Within r²SCAN, a Zn atom (bonded to 5 O; 3.54 Å from the defect) at an O vacancy holding one H (charge -1; as H on metal; the missing O was bonded to 1 In and 3 Zn; nearest metals In at 1.4 Å, Zn at 2.2 Å, Zn at 2.4 Å, Zn at 3.0 Å and In at 3.2 Å) in amorphous InGaZnO4 (remark: such values missed their lab check; a learned potential made the glass; metals trap two of the electrons, and in HSE06 such forms are almost never as stable as charge +1; includes a lasting rearrangement of the glass; the sign means little, as η is near 1) is found to have a QCC C_Q for Zn-67 of -7.9 MHz and an asymmetry parameter of the nuclear quadrupole interaction of 0.96. Within HSE06 on r2SCAN geometries, a Zn atom (bonded to 4 O; 3.67 Å from the defect) at an O vacancy holding one H (charge -1; as H on metal; the missing O was bonded to 1 Ga and 2 Zn; nearest metals Ga at 1.8 Å, Zn at 2.0 Å, Zn at 2.6 Å, Zn at 3.2 Å and Zn at 3.7 Å) in amorphous mixed oxide of indium, gallium and zinc in the atomic proportions 1:1:2 (remark: such values missed their lab check; a learned potential made the glass; it may ionize in a larger cell; metals trap two of the electrons, and in HSE06 such forms are almost never as stable as charge +1; includes a lasting rearrangement of the glass) is found to have a QCC C_Q for Zn-67 of 27.5 MHz.